Simulation summary

According to r2SCAN-D4//ωB97X-D3(BJ), the gas-phase dissociative electron attachment e⁻ + SiMe2I → SiMe2⁻ + I (remark: not checked against measurements) has a thermochemical threshold energy at 0 K of 2.02 eV.
According to PBE0-D3(BJ)//ωB97X-D3(BJ), the gas-phase ion-pair formation e⁻ + InBr3(PMe3) → InBr2(PMe3)⁺ + Br⁻ + e⁻ (remark: not checked against measurements) has a thermochemical threshold energy at 0 K of 6.41 eV.
According to r2SCAN-D4//ωB97X-D3(BJ), the gas-phase dissociative electron attachment e⁻ + SbH(NHMe)2 → SbH(NHMe) + NHMe⁻ (remark: not checked against measurements) has a thermochemical threshold energy at 0 K of 1.94 eV.
According to B2GP-PLYP-D3(BJ)//ωB97X-D3(BJ), the gas-phase dissociative ionization e⁻ + IrOF → IrO + F⁺ + 2 e⁻ (remark: not checked against measurements; a ground state's spin is unsure) has a thermochemical threshold energy at 0 K of 22.72 eV.
At the ωB97M-V//ωB97X-D3(BJ) level, the reaction Ni(CO)(PF3)(g) + e⁻ → Ni(CO)(g) + PF3⁻(g) (remark: not checked against measurements) shows a thermochemical threshold energy at 0 K of 1.89 eV.
At the r2SCAN-D4//ωB97X-D3(BJ) level, the gas-phase dissociative ionization e⁻ + CNMe → NMe + C⁺ + 2 e⁻ (parent molecule: methyl isocyanide) shows a thermochemical threshold energy at 0 K of 20.12 eV.
According to CCSD(T)//ωB97X-D3(BJ), the capture of a free electron by vapor-phase Ir(CO)(NO) with dissociation to Ir(NO)⁻ + CO (remark: not checked against measurements; some of this molecule's thresholds have a large triples correction) has a thermochemical threshold energy at 0 K of 0.84 eV.
At the B2GP-PLYP-D3(BJ)//ωB97X-D3(BJ) level, the gas-phase dissociative electron attachment e⁻ + TiMe2 → TiMe + CH3⁻ (remark: not checked against measurements) shows a thermochemical threshold energy at 0 K of 2.71 eV.
According to ωB97M-V//ωB97X-D3(BJ), dissociative ionization of gaseous ReO2H into Re(O)H + O⁺ + 2 e⁻ by electron impact (remark: not checked against measurements; a ground state's spin is unsure) has a thermochemical threshold energy at 0 K of 20.40 eV.
According to B2GP-PLYP-D3(BJ)//ωB97X-D3(BJ), the gas-phase dissociative electron attachment e⁻ + Ti(OMe)3(SMe) → Ti(OMe)2(SMe)⁻ + OCH3 (remark: not checked against measurements) has a thermochemical threshold energy at 0 K of 3.90 eV.
At the ωB97M-V//ωB97X-D3(BJ) level, dissociative electron attachment to gas-phase CH2CN yielding CHCN⁻ + H (parent molecule: cyanomethyl radical) (remark: not checked against measurements) shows a thermochemical threshold energy at 0 K of 2.43 eV.
At the B2GP-PLYP-D3(BJ)//ωB97X-D3(BJ) level, the gas-phase ion-pair formation e⁻ + WCp(CO)(NO) → WCp(CO)⁺ + NO⁻ + e⁻ (remark: not checked against measurements; a ground state's spin is unsure) shows a thermochemical threshold energy at 0 K of 10.90 eV.